Relaxed structures from a DFT study of Be on In's site at the In core of the Lomer edge dislocation in InP (F-43m)

They can include metastable forms and reference structures, such as a clean host or a free molecule. Learned potentials proposed many of the starting structures, and made any amorphous part.

The defect in the dipole's cell (BeIn279P280, charge -1), relaxed in r2SCAN:
560
Lattice="20.6708 -20.9767 -2.0937 20.6722 20.9767 2.0832 0 0 16.707" pbc="T T T"
In 9.606 -1.229 -0.08
In 20.702 -18.761 -0.006
P 22.862 -17.26 -0.008
P 18.737 -17.197 -0.005
In 21.269 -12.773 -0.007
In 25.404 -12.822 -0.014
In 17.208 -12.653 -0.003
In 13.13 -12.458 -0.003
P 27.552 -11.362 -0.01
P 23.356 -11.271 -0.009
P 19.281 -11.205 -0.006
P 11.021 -11.101 0
P 15.229 -11.103 0.003
In 8.941 -6.925 -0.001
In 13.066 -6.902 -0.016
In 17.193 -6.84 -0.003
In 21.207 -6.747 -0.005
In 25.365 -6.739 -0.007
In 29.591 -6.663 -0.008
In 33.794 -6.662 -0.008
P 10.993 -5.509 -0.027
P 6.953 -5.404 -0.023
P 15.105 -5.443 0.009
P 19.123 -5.232 -0.004
P 23.237 -5.228 -0.006
P 27.418 -5.18 -0.007
P 35.966 -5.178 -0.01
P 31.691 -5.077 -0.008
In 12.341 -1.163 0.047
In 5.703 -0.853 0.003
In 1.562 -0.764 0
In 16.317 -0.842 0.006
In 20.475 -0.761 -0.003
In 24.687 -0.734 -0.005
In 28.952 -0.653 -0.008
In 34.433 -0.653 -0.009
In 38.697 -0.734 -0.011
P 9.062 -2.563 2.048
P 20.229 -20.205 2.082
In 23.124 -15.788 2.081
In 19.008 -15.737 2.085
P 25.282 -14.323 2.08
P 21.115 -14.245 2.082
P 17.113 -14.081 2.086
In 19.295 -9.758 2.083
In 23.373 -9.769 2.082
In 27.55 -9.81 2.08
In 11.02 -9.695 2.085
In 15.204 -9.686 2.081
P 8.921 -8.324 2.087
P 13.107 -8.305 2.077
P 17.266 -8.256 2.087
P 25.453 -8.262 2.081
P 21.315 -8.228 2.082
P 29.616 -8.223 2.079
In 11.002 -4.12 2.08
In 7.059 -4.012 2.086
In 14.977 -4.005 2.088
In 18.901 -3.766 2.084
In 23.018 -3.739 2.082
In 27.269 -3.662 2.081
In 36.114 -3.661 2.078
In 31.692 -3.518 2.08
P 12.958 -2.576 2.08
P 5.245 -2.285 2.091
P 16.788 -2.278 2.087
P 20.877 -2.218 2.082
P 25.042 -2.207 2.083
P 38.338 -2.206 2.077
P 29.359 -2.113 2.08
P 34.022 -2.112 2.08
In 8.509 2.003 2.089
In 13.532 2.022 2.095
In 4.212 2.182 2.088
In 17.829 2.19 2.086
In 22.011 2.217 2.085
In 26.089 2.255 2.082
In 37.297 2.253 2.078
In 33.469 2.748 2.078
In 29.914 2.75 2.083
P 11.021 3.203 2.086
P 6.464 3.602 2.085
P 15.581 3.612 2.084
P 19.853 3.721 2.085
P 23.976 3.78 2.083
P 27.807 4.07 2.084
P 35.577 4.067 2.078
P 31.692 4.466 2.081
In 8.944 8.003 2.084
In 13.098 8.009 2.085
In 17.315 8.171 2.084
In 21.449 8.213 2.084
In 25.504 8.326 2.085
In 29.583 8.521 2.083
P 11.02 9.596 2.084
P 15.161 9.62 2.085
P 19.363 9.716 2.083
P 23.436 9.78 2.083
P 27.483 9.873 2.086
In 17.35 14.243 2.084
In 21.51 14.237 2.083
In 25.54 14.166 2.068
P 23.59 15.75 2.082
P 19.478 15.753 2.083
In 20.703 -18.763 4.17
P 22.861 -17.26 4.17
P 18.737 -17.2 4.171
In 21.267 -12.773 4.172
In 25.403 -12.822 4.175
In 17.198 -12.642 4.171
In 13.128 -12.453 4.173
P 27.552 -11.362 4.169
P 23.354 -11.271 4.173
P 19.279 -11.205 4.171
P 11.021 -11.095 4.174
P 15.22 -11.087 4.173
In 8.944 -6.917 4.174
In 13.08 -6.908 4.173
In 17.184 -6.828 4.171
In 21.206 -6.746 4.17
In 25.365 -6.739 4.169
In 29.59 -6.664 4.167
In 33.792 -6.662 4.168
P 11.009 -5.523 4.173
P 6.933 -5.428 4.176
P 15.101 -5.428 4.173
P 19.125 -5.231 4.171
P 23.236 -5.228 4.17
P 27.418 -5.18 4.17
P 35.963 -5.179 4.167
P 31.69 -5.077 4.168
In 9.639 -1.228 4.173
In 12.38 -1.224 4.172
In 1.561 -0.765 4.176
In 5.712 -0.847 4.175
In 16.317 -0.836 4.173
In 20.476 -0.763 4.171
In 24.687 -0.734 4.171
In 28.952 -0.654 4.168
In 34.432 -0.654 4.168
In 38.695 -0.734 4.165
P 7.928 0.612 4.174
P 14.099 0.613 4.173
P 3.749 0.738 4.176
P 18.287 0.741 4.171
P 22.48 0.771 4.172
P 26.687 0.84 4.17
P 36.695 0.84 4.167
P 30.574 1.372 4.171
P 32.807 1.37 4.166
In 11.021 4.804 4.174
In 6.657 5.098 4.175
In 15.387 5.109 4.173
In 19.591 5.197 4.174
In 23.704 5.241 4.172
In 27.695 5.501 4.172
In 35.689 5.498 4.166
In 31.692 5.816 4.17
P 8.921 6.435 4.174
P 13.121 6.439 4.173
P 17.434 6.662 4.173
P 21.6 6.739 4.173
P 25.597 6.896 4.174
P 29.588 7.133 4.172
P 33.796 7.131 4.17
In 11.021 11.163 4.173
In 15.163 11.173 4.174
In 19.345 11.22 4.171
In 23.426 11.234 4.168
In 27.493 11.283 4.169
P 17.26 12.72 4.172
P 25.454 12.741 4.16
P 13.095 12.756 4.174
P 21.401 12.757 4.171
In 19.692 17.239 4.172
In 23.806 17.21 4.172
P 21.83 18.758 4.171
P 20.23 -20.205 6.259
In 23.129 -15.79 6.259
In 19.011 -15.738 6.258
P 25.295 -14.337 6.265
P 21.12 -14.247 6.26
P 17.115 -14.082 6.255
In 19.295 -9.757 6.258
In 23.37 -9.764 6.259
In 27.551 -9.808 6.257
In 11.019 -9.694 6.263
In 15.204 -9.685 6.263
P 8.92 -8.323 6.262
P 13.107 -8.305 6.269
P 17.265 -8.255 6.257
P 25.453 -8.26 6.258
P 21.313 -8.225 6.259
P 29.617 -8.221 6.256
In 11.002 -4.119 6.267
In 7.06 -4.011 6.264
In 14.977 -4.004 6.257
In 18.901 -3.766 6.258
In 23.018 -3.74 6.258
In 27.269 -3.663 6.258
In 36.114 -3.661 6.255
In 31.692 -3.518 6.256
P 9.063 -2.561 6.3
P 12.957 -2.576 6.265
P 5.245 -2.284 6.26
P 16.788 -2.278 6.257
P 20.877 -2.219 6.259
P 25.043 -2.207 6.259
P 38.338 -2.206 6.254
P 29.359 -2.113 6.257
P 34.022 -2.113 6.257
In 8.509 2.003 6.259
In 13.532 2.022 6.251
In 4.212 2.182 6.263
In 17.83 2.19 6.257
In 22.01 2.216 6.259
In 26.088 2.254 6.259
In 37.297 2.252 6.255
In 29.914 2.749 6.26
In 33.469 2.747 6.254
P 11.022 3.203 6.261
P 6.465 3.602 6.265
P 15.581 3.612 6.261
P 19.853 3.72 6.262
P 23.976 3.779 6.259
P 27.807 4.068 6.26
P 35.576 4.066 6.254
P 31.692 4.464 6.257
In 8.944 8.003 6.263
In 13.099 8.009 6.261
In 17.316 8.172 6.263
In 21.454 8.218 6.259
In 25.506 8.332 6.26
In 29.583 8.527 6.258
P 11.02 9.597 6.263
P 15.162 9.62 6.262
P 19.365 9.717 6.261
P 23.44 9.789 6.26
P 27.484 9.882 6.258
In 25.524 14.15 6.259
In 17.347 14.242 6.261
In 21.504 14.235 6.26
P 23.583 15.746 6.259
P 19.473 15.752 6.26
In 20.708 -18.762 8.346
P 22.87 -17.265 8.348
P 18.741 -17.199 8.348
In 21.269 -12.773 8.347
In 25.403 -12.816 8.346
In 17.208 -12.652 8.344
In 13.13 -12.458 8.348
P 27.554 -11.361 8.345
P 23.354 -11.268 8.347
P 19.281 -11.204 8.346
P 11.021 -11.101 8.347
P 15.229 -11.103 8.342
In 8.94 -6.924 8.35
In 17.193 -6.84 8.346
In 21.207 -6.745 8.347
In 25.365 -6.738 8.346
In 29.591 -6.663 8.345
In 33.794 -6.661 8.345
P 15.105 -5.443 8.335
P 19.123 -5.231 8.347
P 23.237 -5.227 8.346
P 27.418 -5.18 8.347
P 35.966 -5.178 8.344
P 31.692 -5.076 8.345
In 12.342 -1.163 8.299
In 5.702 -0.852 8.347
In 16.32 -0.841 8.339
In 20.476 -0.762 8.345
In 24.687 -0.735 8.348
In 28.952 -0.654 8.345
In 34.433 -0.654 8.345
In 38.697 -0.734 8.342
P 7.911 0.614 8.346
P 14.105 0.62 8.344
P 18.284 0.741 8.347
P 22.48 0.772 8.348
P 26.687 0.84 8.347
P 36.697 0.84 8.344
P 30.574 1.371 8.348
P 32.808 1.37 8.343
In 11.02 4.805 8.347
In 19.592 5.2 8.347
In 23.704 5.241 8.346
In 27.695 5.501 8.347
In 35.69 5.498 8.342
In 31.693 5.817 8.344
P 21.601 6.74 8.347
P 25.597 6.896 8.346
P 29.589 7.133 8.344
P 33.797 7.131 8.343
In 11.021 11.165 8.35
In 19.345 11.22 8.35
In 27.493 11.283 8.347
P 21.401 12.757 8.35
In 19.692 17.239 8.349
In 23.806 17.21 8.345
P 21.83 18.758 8.348
In 13.066 -6.901 8.362
P 10.993 -5.508 8.373
P 6.953 -5.404 8.373
In 9.606 -1.23 8.43
In 1.561 -0.765 8.353
P 3.747 0.74 8.352
In 6.671 5.074 8.367
In 15.384 5.106 8.35
P 8.922 6.433 8.353
P 13.12 6.439 8.35
P 17.432 6.66 8.351
In 15.163 11.174 8.351
In 23.426 11.234 8.353
P 17.26 12.72 8.35
P 25.454 12.741 8.358
P 13.095 12.757 8.351
P 12.928 -2.648 10.34
P 20.248 -20.208 10.435
In 23.129 -15.789 10.434
In 19.012 -15.738 10.436
P 25.289 -14.327 10.434
P 21.12 -14.247 10.435
P 17.116 -14.082 10.434
In 19.299 -9.76 10.435
In 23.373 -9.764 10.435
In 27.553 -9.808 10.433
In 11.018 -9.706 10.438
In 15.222 -9.707 10.431
P 8.917 -8.339 10.431
P 13.121 -8.337 10.427
P 17.269 -8.257 10.436
P 25.455 -8.26 10.434
P 21.316 -8.225 10.435
P 29.618 -8.22 10.433
In 15.007 -4.046 10.424
In 18.902 -3.769 10.435
In 23.018 -3.741 10.434
In 27.269 -3.662 10.435
In 36.119 -3.66 10.432
In 31.694 -3.517 10.434
P 5.267 -2.279 10.444
P 16.779 -2.278 10.434
P 20.875 -2.218 10.434
P 25.041 -2.207 10.436
P 38.346 -2.205 10.431
P 29.36 -2.112 10.434
P 34.026 -2.112 10.434
In 13.498 2.033 10.403
In 4.224 2.18 10.44
In 17.823 2.198 10.424
In 22.009 2.218 10.435
In 26.088 2.255 10.435
In 37.3 2.253 10.431
In 33.47 2.748 10.43
In 29.915 2.75 10.436
P 11.014 3.202 10.436
P 15.566 3.605 10.441
P 19.851 3.723 10.436
P 23.975 3.78 10.435
P 27.808 4.069 10.436
P 35.578 4.066 10.43
P 31.693 4.466 10.433
In 8.947 8.005 10.44
In 13.098 8.01 10.437
In 17.315 8.172 10.439
In 21.449 8.212 10.437
In 25.504 8.326 10.435
In 29.583 8.521 10.433
P 11.021 9.599 10.439
P 15.162 9.621 10.439
P 19.364 9.716 10.438
P 23.435 9.78 10.437
P 27.483 9.873 10.431
In 17.351 14.243 10.438
In 21.51 14.237 10.438
P 19.478 15.753 10.438
P 23.59 15.75 10.437
In 10.941 -4.161 10.503
In 7.11 -3.974 10.457
In 8.517 1.927 10.469
P 6.495 3.567 10.463
In 25.54 14.167 10.45
P 9.112 -2.471 10.644
In 20.709 -18.763 12.524
P 22.871 -17.265 12.521
P 18.742 -17.199 12.524
In 21.269 -12.774 12.524
In 25.403 -12.816 12.522
In 17.207 -12.652 12.524
In 13.132 -12.458 12.526
P 27.554 -11.361 12.521
P 23.354 -11.268 12.523
P 19.282 -11.206 12.524
P 11.021 -11.104 12.527
P 15.229 -11.1 12.526
In 8.915 -6.956 12.528
In 13.117 -6.962 12.526
In 17.198 -6.839 12.525
In 21.209 -6.747 12.524
In 25.366 -6.738 12.523
In 29.592 -6.663 12.522
In 33.795 -6.661 12.522
P 11.022 -5.616 12.527
P 6.942 -5.42 12.529
P 15.107 -5.44 12.525
P 19.127 -5.23 12.525
P 23.237 -5.227 12.524
P 27.419 -5.179 12.524
P 35.967 -5.178 12.52
P 31.692 -5.076 12.522
Be 8.972 -1.52 12.529
In 12.928 -1.527 12.527
In 1.584 -0.767 12.53
In 5.758 -0.838 12.528
In 16.386 -0.832 12.526
In 20.49 -0.767 12.524
In 24.69 -0.734 12.525
In 28.953 -0.653 12.522
In 34.437 -0.653 12.522
In 38.707 -0.733 12.519
P 8.138 0.41 12.528
P 3.786 0.733 12.529
P 14.086 0.655 12.527
P 18.309 0.768 12.525
P 22.484 0.776 12.525
P 26.688 0.841 12.523
P 36.704 0.839 12.52
P 30.576 1.372 12.525
P 32.81 1.371 12.519
In 11.025 4.803 12.527
In 6.665 5.094 12.528
In 15.381 5.11 12.526
In 19.589 5.197 12.526
In 23.703 5.241 12.524
In 27.695 5.5 12.524
In 35.691 5.498 12.519
In 31.693 5.816 12.522
P 8.925 6.434 12.527
P 13.12 6.441 12.527
P 17.431 6.66 12.527
P 21.598 6.736 12.525
P 25.597 6.895 12.524
P 29.589 7.131 12.522
P 33.798 7.13 12.52
In 11.022 11.166 12.527
In 15.164 11.174 12.528
In 19.345 11.221 12.526
In 23.42 11.228 12.526
In 27.488 11.27 12.52
P 17.261 12.721 12.527
P 25.45 12.73 12.527
P 13.096 12.758 12.528
P 21.401 12.758 12.526
In 19.702 17.241 12.526
In 23.826 17.212 12.523
P 21.846 18.758 12.526
P 9.112 -2.47 14.412
P 20.23 -20.204 14.612
In 23.129 -15.79 14.609
In 19.012 -15.738 14.613
P 25.295 -14.337 14.602
P 21.12 -14.247 14.612
P 17.116 -14.082 14.613
In 19.299 -9.76 14.612
In 23.373 -9.765 14.612
In 27.552 -9.808 14.609
In 11.018 -9.706 14.616
In 15.222 -9.707 14.621
P 8.916 -8.34 14.625
P 13.121 -8.338 14.625
P 17.269 -8.257 14.614
P 25.455 -8.26 14.611
P 21.315 -8.225 14.613
P 29.617 -8.221 14.61
In 10.941 -4.16 14.551
In 7.111 -3.975 14.601
In 15.008 -4.047 14.627
In 18.903 -3.769 14.616
In 23.018 -3.741 14.613
In 27.269 -3.662 14.612
In 36.119 -3.66 14.609
In 31.694 -3.517 14.61
P 5.268 -2.279 14.613
P 16.779 -2.279 14.618
P 20.875 -2.218 14.615
P 25.041 -2.206 14.613
P 38.346 -2.205 14.607
P 29.36 -2.112 14.61
P 34.026 -2.112 14.61
In 8.517 1.927 14.587
In 4.224 2.18 14.618
In 17.822 2.197 14.626
In 22.009 2.218 14.616
In 26.088 2.255 14.612
In 37.301 2.253 14.608
In 33.471 2.749 14.608
In 29.915 2.75 14.613
P 11.014 3.202 14.618
P 6.495 3.567 14.594
P 15.566 3.605 14.611
P 19.85 3.722 14.616
P 23.975 3.78 14.613
P 27.808 4.069 14.613
P 35.579 4.067 14.607
P 31.693 4.466 14.61
In 8.947 8.005 14.615
In 13.098 8.01 14.617
In 17.315 8.172 14.615
In 21.449 8.212 14.613
In 25.504 8.326 14.614
In 29.582 8.519 14.611
P 11.021 9.599 14.616
P 15.162 9.621 14.616
P 19.364 9.716 14.613
P 23.435 9.779 14.614
P 27.483 9.873 14.612
In 17.351 14.243 14.615
In 21.511 14.238 14.614
In 25.531 14.155 14.613
P 19.479 15.753 14.614
P 23.592 15.751 14.613
P 12.928 -2.649 14.715
In 13.498 2.033 14.65
P 7.911 0.615 16.709
P 14.104 0.62 16.709
P 3.749 0.74 16.706
P 18.282 0.741 16.703
P 22.48 0.772 16.703
P 26.687 0.841 16.7
P 36.697 0.841 16.697
P 30.574 1.372 16.702
P 32.808 1.371 16.696
In 11.02 4.805 16.707
In 6.671 5.074 16.689
In 15.383 5.106 16.702
In 19.591 5.198 16.705
In 23.704 5.241 16.702
In 27.695 5.5 16.702
In 35.691 5.498 16.696
In 31.693 5.816 16.699
P 8.922 6.433 16.702
P 13.12 6.439 16.703
P 17.431 6.659 16.702
P 21.6 6.738 16.702
P 25.598 6.895 16.703
P 29.589 7.132 16.7
P 33.798 7.131 16.699
In 11.022 11.165 16.704
In 15.164 11.174 16.704
In 19.345 11.22 16.702
In 23.42 11.228 16.702
In 27.488 11.27 16.704
P 17.26 12.72 16.703
P 25.45 12.729 16.698
P 13.096 12.757 16.704
P 21.401 12.757 16.701
In 19.703 17.241 16.702
In 23.826 17.212 16.702
P 21.846 18.758 16.701
